First-principles data

With HSE06 ΔSCF on r2SCAN+rVV10 geometries, we obtain for a C atom (in a molecule with no bond to the surface; bonded to 2 H, C and Ga; one of 3 alike) of intact adsorbed GaEt3 on a-SiO2 (4.1 OH/nm²) (adsorbed at an areal density of 0.69/nm²) (remark: its lab check passed, but had no case like this; one small patch, and a learned potential made the glass; the surface is metastable, as it has a lower form) a C 1s binding energy (referenced to the vacuum level of the adsorbate-free surface, calibrated to one measured line) of 288.21 eV.